Calculated properties

Within r2SCAN on HSE06 geometries, the complex formed by N replacing O and Ga replacing Si in alpha-quartz SiO2 (charge 0, spin 1, about C1 symmetry, nucleus: O with 2 Si at 1.59 to 1.62 Å, 2.63 Å from the atom with the most spin) (remark: in a test radical the isotropic part was over 25% off the all-electron value) is found to have an a_iso(¹⁷O) of -9.08 MHz and an A_dip(¹⁷O) (A∥ = A_iso + 2A_dip) of -3.06 MHz. Within DD-PBE0 on HSE06 geometries, the complex formed by interstitial O and a H interstitial defect in monoclinic HfO2 (charge 0, spin 1/2, about C1 symmetry, nucleus: O with 1 O at 2.02 Å, 3 Hf at 2.18 to 2.19 Å and 1 H at 2.28 Å, with the most spin) (remark: this charge is never the stable one) is found to have an a_iso(¹⁷O) of -44.4 MHz, an A_dip(¹⁷O) (A∥ = A_iso + 2A_dip) of -110 MHz, a ¹⁷O quadrupolar coupling constant CQ of -9.98 MHz and a local spin population from Voronoi analysis of 0.669 electrons.